DFT-r2SCAN gives Ti$_{8}$Al$_{2}$BiSb (P-1) a mean distance from Bi to its 12 nearest neighbours of 2.977 Å.